First-principles data

Calculations on the (0001) facet of Ba₆PdCu (P-31c, No. 163) (top layer Cu, then 3 Ba and, on the other side, top layer 3 Ba, then Pd) with r²SCAN yield a mean surface energy of 0.40 J/m² and a mean tensile surface stress averaged over directions of -0.1 N/m. With HSE06, we obtain for a sodium interstitial in NaTa₃O₈ (Ibam, No. 72) a transition level above valence band (+1/0) of 4.22 eV and a transition level below conduction band (+1/0) of 0.01 eV. With r2SCAN on a learned potential's paths, we obtain for interstitial calcium diffusion in Ca₆AuIn₂ (P4₂/mnm, No. 136) (path: the easiest) a migration barrier of 0.05 eV. Calculations on GeS (germanium monosulfide) (P3m1, No. 156) with r2SCAN+rVV10 yield a layer strain when freed of -0.8 %, a layer spacing in the crystal of 4.55 Å and a shortest contact between layers of 3.78 Å. With r2SCAN with HSE06 band edges, we obtain for a vacant oxygen site in petedunnite (CaZnSi₂O₆) (8f (0.14, 0.25, 0.68), growth conditions giving the lowest defect formation energy) (remark: further charges may be stable) a formation energy with Fermi level in mid gap of 1.53 eV. Calculations on a vacant oxygen site in orthorhombic barium metaniobate (C222₁, No. 20) (8c (-0.0, 0.16, 0.61)) with r2SCAN with HSE06 band edges (remark: further charges may be stable; The perfect crystal gains by a distortion that a defect or a carrier set off in another calculation, so it is probably unstable at 0 K, and these numbers are for the undistorted form) yield a transition level above valence band (+2/+1) of 3.96 eV and a transition level below conduction band (+2/+1) of 0.49 eV. Calculations on O on N's site in wurtzite GaN (P63mc) with r2SCAN with HSE06 band edges (remark: further charges may be stable) yield a transition level above valence band (+1/0) of 3.17 eV and a transition level below conduction band (+1/0) of 0.03 eV. Experiment gives GaN (P63mc) a defect level below the conduction band of 33.5 meV, or 0.0335 eV (for O, shallow donor, low temperature, two-electron transition photoluminescence) and a defect level below the conduction band of 32.6 meV (for O, shallow donor, tentative O assignment, optical measurements). Calculations on a random alloy of Cd0.625Zn0.375GeAs2 (I-42d) with r2SCAN+rVV10 yield a mixing energy of 7.6 meV/atom, an interaction parameter of 0.130 eV per shared site, a density of 5.51 g/cm³ and a volume above Vegard's law of 0.0 %. Calculations on interstitial Te in Cd4Te3S (Pmn21) with r2SCAN+rVV10 with HSE06 band edges yield a unpaired electrons (charge +2) of 0.00, a unpaired electrons (charge +1) of 1 and a unpaired electrons (charge 0) of 0.00. With HSE06, we obtain for an arsenic–tin defect pair (As_Si–Sn_Ge) in zinc-blende Si₀.₅Ge₀.₅ (F-43m, No. 216) (ordered alloy structure) (remark: As_Si–Sn_Ge(+1) can rearrange into a lower defect; shallow levels aren't counted) an only stable charge of 1 e. With r²SCAN, we obtain for the (100) facet of YHfRu₂ (P4/mmm, No. 123) (top layer 2 Ru, then YHf) a work function of 4.15 eV. Calculations on the (0001) facet of In₂Bi (P6₃/mmc, No. 194) (top layer In, then InBi) with r2SCAN+rVV10 yield a work function of 3.98 eV. With r2SCAN with HSE06 band edges, we obtain for Si on Al's site in Ga7AlP8 (F-43m) (in the growth that favours it most) a formation energy with Fermi level at valence band top (charge +1) of -0.97 eV, a formation energy with Fermi level at valence band top (charge 0) of 1.26 eV and a formation energy with Fermi level at valence band top (charge -1) of 3.74 eV. Calculations on the (110) facet of Bi₃GaS₆ (Cmc2₁, No. 36) (top layer S, then Bi) with r2SCAN+rVV10 yield a theoretical gap at face of 1.53 eV. With HSE06, we obtain for the (102) surface of Ba2ErCl7 (P21/c) (ending in 2 Cl over Cl, from the bulk band edges) (remark: 4f levels left out) an ionization energy of 8.22 eV. With DD-RSH-CAM, we obtain for an interstitial chromium atom in MgO (magnesium oxide) (Fm-3m, No. 225) a transition level above valence band (+3/+2) of 3.88 eV, a transition level below conduction band (+3/+2) of 4.69 eV, a transition level above valence band (+2/+1) of 5.60 eV, a transition level below conduction band (+2/+1) of 2.97 eV, a transition level above valence band (+1/0) of 7.38 eV and a transition level below conduction band (+1/0) of 1.18 eV.